Calculated properties

aqueous-phase Si–C bond cleavage by H2O in a Si(OH)3-CH3 cluster model of low-k organosilicate glass, 4 additional explicit water molecules, pure water, direct pathway without an adduct
functional: ωB97M-V/C-PCM//B3LYP-D4
remark: this method missed its lab check
Gibbs energy of activation at 25 °C taken as the largest increase from the reactants or any preceding minimum: 213.4 kJ/mol
log10(k_Eyring/s⁻¹) per bond at 25 °C in pure water: -24.6

cubic ordered Ga0.25Al0.75P (#215), interstitial hydrogen (H(i)), ordered structure, atoms exchanged with the bulk elements
functional: r²SCAN with HSE06 band edges
remark: a lower state may be missing; not checked against measurements
E_form (E_F at midgap): 1.25 eV
favoured charge state with the Fermi energy at the middle of the band gap: 1 e

amorphous oxide with a metal composition of In:Ga:Zn = 2:3:1, O atom (neighbours Ga at 1.84 Å (which has 4 O), Ga at 1.91 Å (5 O), In at 2.22 Å (5 O); 2.49 Å from the defect) at an O vacancy (charge 0; the missing O was bonded to 1 In and 2 Ga; nearest metals Ga at 1.5 Å, In at 1.9 Å, Ga at 2.4 Å, Ga at 3.3 Å and Ga at 3.7 Å), smeared by 1 eV, energy axis anchored to the peak position measured for ZnO
functional: r²SCAN with a full core hole
remark: not checked against measurements; a learned potential made the glass
O K-edge absorption cross section at the 1st of 3 peaks: 1.13 Mb
O K-edge XAS peak cross-section (peak 2 of 3): 0.82 Mb
photoabsorption cross-section σ at the 3rd of 3 O K-edge peaks: 0.73 Mb

Si0.5Ge0.5(100)-(2×1), with one H on each dimer atom, etch step (*GeH)(*Si)2Si(OH) + H2O(g) + H2O(g) → (*GeH)(*Si)Si(OH)2 + *SiH + H2O(g) (H2O breaking the Si-Si back bond, with a second H2O as the proton's relay), at the Si that starts bonded to O at 1.66, Si at 2.35, Si at 2.36 and Ge at 2.47 Å, whose 2.36 Å bond breaks, 1.22 nm² cell
functional: HSE06-D3(BJ)//r²SCAN+rVV10 with a ωB97M-V cluster correction
remark: not checked against measurements; one random arrangement of the alloy
energy of co-adsorption of both molecules prior to reaction (exothermic negative): -0.88 eV
net energy change from isolated reactants to isolated products: -0.51 eV
energy change on forming the adsorbed products from the separated reactants: -0.90 eV
desorption energy E_des of the volatile product: 0.38 eV

hexagonal Si2Ta (#180), free-standing [0001] nanowire (d = 1 nm), periodic Ta12Si24 cell of 36 atoms, current parallel to the wire, at 300 K
functional: PBEsol on rescaled r²SCAN geometries
remark: not checked against measurements; partly reconstructed from the ideal cut
ballistic quantum conductance at ΔE_F = -0.2 eV: 2.39 G₀
ballistic quantum conductance at ΔE_F = -0.1 eV: 2.20 G₀
ballistic quantum conductance at ΔE_F = +0.1 eV: 2.14 G₀
ballistic quantum conductance at ΔE_F = +0.2 eV: 3.01 G₀

Cl_O in amorphous Ga-Zn oxide (Ga:Zn = 1:2)
functional: DFT-r2SCAN
remark: a learned potential made the glass; not checked against measurements; some of its traps are shallow in r2SCAN, and may ionise in a larger cell
σ of ε(+1/-1) over sites: 0.23 eV

gaseous BEt3, name: triethylborane
functional: binary-encounter-Bethe (BEB) theory on G0W0 levels//ωB97X-D3(BJ)
remark: not checked against measurements
total electron impact ionisation cross-section at 12 eV: 0.364 Å²
total electron impact ionisation cross-section at 15 eV: 2.35 Å²
total electron impact ionisation cross-section at 20 eV: 7.23 Å²
total electron impact ionisation cross-section at 30 eV: 14.2 Å²
total electron impact ionisation cross-section at 50 eV: 19.6 Å²
total electron impact ionisation cross-section at 70 eV: 20.6 Å²

hydroxylated monoclinic ZrO2(-111), with 4.5 bridging OH per nm², reaction O-Zr(NMe2)3* → O-ZrH(NMe2)2* + MeN=CH2 (β-hydride elimination; following O-H* + Zr(NMe2)4 → O-Zr(NMe2)3* + HNMe2; the grafted Zr is bonded to two O of the surface), cell area 1.33 nm²
functional: r²SCAN+rVV10
remark: charges from the smooth valence density
QTAIM charge on the reacting Zr atom at the transition state: 2.41 e
QTAIM charge on the reacting N atom at the transition state: -1.33 e
QTAIM charge on the reacting C atom at the transition state: 0.72 e
QTAIM charge on the reacting H atom at the transition state: -0.55 e

β-Si3N4(0001) with 6.0 NH2 and 6.0 NH per nm², reaction Hf-N-H* + TiCl4 → Hf-N-TiCl3* + HCl (next cycle's ligand exchange; following N-H* + HfCl4 → N-HfCl3* + HCl and then N-HfCl3* + NH3 → N-HfCl2(NH2)* + HCl and then N-HfCl2(NH2)* + NH3 → N-HfCl(NH2)2* + HCl and then N-HfCl(NH2)2* + NH3 → N-Hf(NH2)3* + HCl; the grafted Hf is bonded to one N and two NH2 of the surface), 1.50 nm² cell
functional: r²SCAN+rVV10
remark: this method missed its lab check on barriers; a higher saddle may lie on the way; a lower path may exist; the saddle covers only a later part of the step; the saddle may be that of another motion
reaction barrier referenced to the starting point of the path: 1.02 eV
transition-state energy relative to the separated reactants: -1.23 eV
E_a,overall incl. desorption (largest energy increase from any state to a later one): 1.36 eV

third intermediate in the aqueous cleavage of the Sn-O bond of Sn(CH3)2(OH)-OSn(OH)2CH3 (a cluster model of a tin-oxo resist) by HF2⁻, 3 further explicit waters, etchant at 1 mol/L, a path on which the metal first binds the new group; at this point: with the bond whole and a new group other than water on the metal
functional: ωB97M-V/SMD//B3LYP-D4
Wiberg bond order (WBO) of the tin–oxygen bond to the leaving group: 0.54
IAO partial charge of the central Sn: 1.79 e
IAO-derived partial atomic charge on the O being displaced: -0.87 e

Cl-adsorbed Au(111) (θ = 10.3 Cl/nm², initially adsorbate-free surface), removal of one surface atom as AuCl2(g), 0.87 nm² supercell
functional: r²SCAN+rVV10
remark: not checked against measurements; a rebuilt layer, which a real surface needn't reach; an upper bound
energy of removal at the most favourable site found, using surface ligands where any are needed: 1.81 eV

ferroelectric orthorhombic HfO2, strontium–carbon defect pair (SrHf–CO), lowest-energy configuration for each charge state
functional: DFT-HSE06
remark: the supercell may bias an open shell's anisotropy; not checked against measurements
min eig(P_ij), elastic dipole tensor, q = +1, E_F − E_VBM = 0 (positive for expansion): 15.7 eV
intermediate principal value of the force dipole tensor (elastic dipole, positive for dilation of the crystal) in the +1 charge state, E_F at the valence band top: 19.6 eV
largest elastic dipole eigenvalue at charge +1, Fermi energy at the valence-band maximum (positive if the lattice expands): 29.4 eV

hydroxylated α-Al2O3(0001) (15.3 bridging OH/nm²), band of the antisymmetric Al-O stretch of OH bonded to three Al (mixed with the skeletal bend at Al bonded to six O; one mode per cell) at the reacting site after the step O-SiMe3* + AlMe3 → O-AlMe2* + SiMe4 (earlier: SiMe3(NMe2) binds at O-H and loses NMe2 as HNMe2), 1.4 nm² surface cell
functional: rev-vdW-DF2
remark: the product may have lower forms
⟨d⟩ of the stretching bonds: 1.900 Å

bare α-quartz SiO2(0001), closed by siloxane bridges, etch step (*O)SiF3 + HCl(g) → *OH + SiClF3(g) (HCl breaking the last Si-O back bond; once the site has reacted with 3 HF), 1.44 nm² cell
functional: HSE06-D3(BJ)//r²SCAN+rVV10
remark: one edge is a state of the slab's back
computed band gap of the thin slab before the reaction step, including surface states: 7.43 eV
HOMO level of the slab before the etch step (E_vac = 0): -9.52 eV
LUMO level of the slab before the etch step (E_vac = 0): -2.09 eV
computed E_gap (thin slab, incl. surface states, TS): 6.57 eV
computed band gap E_g of the thin slab after reaction (surface states included, any gas-phase product removed): 7.26 eV
highest occupied energy level of the slab relative to vacuum after the reaction step and removal of any gaseous product: -9.16 eV

rhombohedral AlLaO3, vacancy–nitrogen defect pair (VLa–NO), lowest-energy configuration for each charge state
functional: DFT-HSE06
remark: rough, as the host's stress is far from linear; the supercell may bias an open shell's anisotropy; its two charges lie on unlike sites or axes; it may have changed its form; not checked against measurements
defect level E(+1/-3) − E_v in the most stable orientation, uniaxially stressed along [100] to +1% strain: 2.001 eV

reaction AlCl* → Al* + Cl* on Al/Rh-terminated RhAl(110) precovered with 4.9 AlCl per nm², supercell area of 1.01 nm²
functional: harmonic transition-state theory on RPBE//rev-vdW-DF2
remark: the barrier may be too high, as the path starts above the reactants' lowest state; any barrier to entering the layer is left out
log₁₀ of the reaction probability per gas-surface collision at 300 °C, without blocking by the layer: -1.5

reaction MoCp2Cl2* → MoCp2Cl* + Cl* on Mo(110) precovered with 11.4 O per nm², supercell area of 1.75 nm²
functional: harmonic transition-state theory on r²SCAN+rVV10//rev-vdW-DF2
remark: the same calculation in rev-vdW-DF2 missed its lab check on clean surfaces' barriers; the layer has a lower arrangement that the search missed; the barrier may be far too high, as the path may not begin at the reactant's lowest pose; the layer rearranges into a higher form than its reference, and a lower one may exist; no saddle was found on the path; may be too fast, as any rise to the separated fragments isn't counted
decadic logarithm of the forward rate coefficient in s⁻¹ at 200 °C: 8.3
decadic logarithm of the forward rate coefficient in s⁻¹ at 300 °C: 9.4
decadic logarithm of the forward rate coefficient in s⁻¹ at 400 °C: 10.1

reaction (Cp)* → cyclo[CCHCHCHCH]* + H* on Al/Cu-terminated θ-CuAl2(101)
functional: RPBE//rev-vdW-DF2
remark: not checked against measurements
reaction energy with each species adsorbed separately: 0.31 eV

amorphous Ga-Zn oxide (Ga:Zn = 5:1), O atom (bonded to 3 Ga; 2.72 Å from the defect) at an O vacancy holding one H (charge -1; as H on metal; the missing O was bonded to 3 Ga; nearest metals Ga at 1.6 Å, Ga at 1.7 Å, Ga at 2.1 Å, Ga at 3.2 Å and Ga at 3.6 Å)
functional: DFT-r2SCAN
remark: such values missed their lab check; a learned potential made the glass; metals trap two of the electrons
¹⁷O NMR quadrupolar coupling parameter C_Q: 4.90 MHz
electric-field-gradient (EFG) asymmetry η: 0.61

the reaction SiBrN(CH3)2* → SiN(CH3)2* + Br* on Si-terminated ZrSi2(021) (axes c < a < b)
functional: r²SCAN+rVV10//rev-vdW-DF2
remark: not checked against measurements
reaction energy with each species adsorbed separately: -0.89 eV

ordered Hf0.5Zr0.5O2 (#7), strontium–fluorine defect pair (SrHf–FO), polar orthorhombic phase, Hf and Zr in alternate (001) planes, charge 0, spin 1/2, on the O site with 2 Hf and 1 Zr at a mean 2.11 Å, about C1 symmetry, nucleus: Hf with 7 O at 2.01 to 2.25 Å, 2.19 Å from the atom with the most spin
functional: r²SCAN on HSE06 geometries
remark: this charge is never the stable one; the defect's images may have set the spin's place; the isotropic part lacks core polarization
A_iso(¹⁷⁷Hf): -22.7 MHz
dipolar ¹⁷⁷Hf hyperfine coupling constant T (A∥ = a_iso + 2T): -0.67 MHz

subsurface F interstitial in N-terminated ε-TaN(10-11), F areal density 1.2 nm⁻², energetically preferred site in the top 2.15 Å of the solid
functional: rev-vdW-DF2
remark: metastable, as a structure with a displaced host atom lies lower
z(F) − z(top atoms of clean surface): -2.64 Å
distance from the fluorine atom to its nearest tantalum neighbor: 2.09 Å
distance from the fluorine atom to its nearest nitrogen neighbor: 2.31 Å
F Bader charge: -0.76 e

interstitial O near the interfaces of HfO2 on an interfacial SiO2 layer on Si(001), 1.9 Å into the amorphous HfO2 from interface 2, the first interface of SiO2 with HfO2, bonded to 2 Hf + 1 O at charge 0, bonded to 3 Hf at charge -2, Fermi level at the VBM of Si, against O2 molecules
functional: HISS
remark: one site in one model; not checked against measurements
formation energy (q = 0): 0.38 eV
formation energy (q = -2): -2.16 eV

amorphous ternary oxide containing indium and gallium in a mole ratio of 2 to 1, O atom (bonded to 2 In and 1 Ga; 3.13 Å from the defect) at an O vacancy (charge +2; the missing O was bonded to 3 Ga; nearest metals Ga at 2.2 Å, Ga at 2.5 Å, Ga at 2.6 Å, Ga at 2.8 Å and Ga at 3.1 Å)
functional: HSE06 on r²SCAN geometries
remark: such values missed their lab check; a learned potential made the glass; the structure isn't a minimum in HSE06
¹⁷O NMR quadrupolar coupling parameter C_Q: 3.56 MHz

Pca2₁ Hf0.5Zr0.5O2, biaxially strained (+3%) (101) film, single Hf16Zr16O64 SQS, coherent polarization reversal through the tetragonal structure
functional: r²SCAN+rVV10
remark: not checked against measurements; the tetragonal structure is distorted
spontaneous polarisation along c, taken as half the switched charge: 43.0 μC cm⁻²
spontaneous polarization along the film normal: 30.1 μC cm⁻²

gaseous SiH3SiH, name: silylsilylene
functional: binary-encounter-Bethe (BEB) theory on G0W0 levels//ωB97X-D3(BJ)
remark: not checked against measurements
rate coefficient for ionization by electron impact (Maxwell–Boltzmann distribution, k_BT_e = 2 eV): 5.2e-16 m³/s
rate coefficient for ionization by electron impact (Maxwell–Boltzmann distribution, k_BT_e = 3 eV): 3.6e-15 m³/s
rate coefficient for ionization by electron impact (Maxwell–Boltzmann distribution, k_BT_e = 5 eV): 2e-14 m³/s
rate coefficient for ionization by electron impact (Maxwell–Boltzmann distribution, k_BT_e = 10 eV): 8.5e-14 m³/s

tetragonal Al3Ti (#139), free-standing [100] nanowire (d = 1.58 nm), D022, Al36Ti12 per repeat unit, i.e. 48 atoms
functional: RPBE on rescaled r²SCAN geometries
remark: functionals differ widely on its moments
highest atom-resolved magnetic moment: 0.51 μ_B
lowest signed atom-resolved magnetic moment (positive along the largest moment): -0.07 μ_B
net magnetic moment per 48-atom cell (sum of atomic moments): 1.98 μ_B

In-vacancy defect close to the Al2O3-on-In0.5Ga0.5As(001) interface (In0.5Ga0.5As termination: As), 2.3 Å into the In0.5Ga0.5As from interface 2, the lower As-terminated (001) face of In0.5Ga0.5As against Al2O3, at a site bonded to 4 As, Fermi level at the VBM of In0.5Ga0.5As, against tetragonal In
functional: HISS
remark: one site in one model; includes a wider rearrangement of the stack; a hybrid's energy for a metal is a doubtful reference; not checked against measurements
formation energy (q = -2): 4.35 eV
formation energy (q = -3): 5.91 eV

F on O's site in amorphous InGaZnO4 (cooled at 3 K/ps)
functional: DFT-HSE06
remark: a learned potential made the glass; not checked against measurements; a lower hop is often missed; one hop doesn't show how mobile it is
σ_site of the lowest single-jump barrier for F migration, charge +1: 0.71 eV

MgO, hydrogen–boron defect pair (H(i)–B(Mg)), charge +1, spin 1/2, about Cs symmetry, nucleus: H with 1 O at 1.15 Å, part of the defect, 1.56 Å from the atom with the most spin
functional: PBEsol on HSE06 geometries
remark: this charge is never the stable one
¹H isotropic hyperfine coupling constant: 203 MHz
axial component b of the ¹H hyperfine tensor (with A∥ = a + 2b): 39.0 MHz
N↑ − N↓ in the atom's Voronoi cell: 0.255 electrons

amorphous ternary oxide containing gallium and zinc in a mole ratio of 1 to 1, Zn atom (neighbours O at 1.96, 1.99 and 2.10 Å; H at 1.57 Å; nearest metal Zn at 2.59 Å; 1.57 Å from the defect) at interstitial H (charge -1; as H on metal; nearest metals Zn at 1.6 Å, Zn at 2.0 Å, Zn at 3.2 Å, Ga at 3.2 Å and Zn at 3.5 Å)
functional: r²SCAN ΔSCF
remark: not checked against measurements; a learned potential made the glass; usually not the lowest form at this charge; without the cell's charged background, about 0.2 eV higher per unit of positive charge
zinc 2p core-level binding energy minus its mean value in the film without defects: -0.09 eV

SiH3CH3(ads) → CH3(ads) + SiH3(ads) on Mo3Si(110) (Si termination, F precoverage 17.7 nm⁻²), supercell area of 1.35 nm²
functional: harmonic transition-state theory on RPBE//rev-vdW-DF2
remark: the surface itself rearranges; the layer rearranges into a higher form than its reference, and a lower one may exist; only an estimate, as no saddle converged
log10 of the reverse reaction rate per site in s⁻¹ at unit coverages and 300 °C: 4.7
log₁₀ of the reaction probability per gas-surface collision at 300 °C, without blocking by the layer: -46.0